With r²SCAN+rVV10, we obtain for polar o-HfO2 with 6.25% of the cations replaced by Sc and 1.56% of the O sites left vacant as compensation (lattice-matched to the polar phase's (001) plane under +2% biaxial strain, own minimum-energy orientation, cation disorder from a single Hf30Sc2O63 SQS) a Sc effective coordination number of 6.1, a mean bond distance of Sc to its bonded neighbours of 2.145 Å, a Hf effective coordination number of 6.6, a mean bond distance of Hf to its bonded neighbours of 2.136 Å, an O effective coordination number of 3.4 and a mean bond distance of O to its bonded neighbours of 2.136 Å.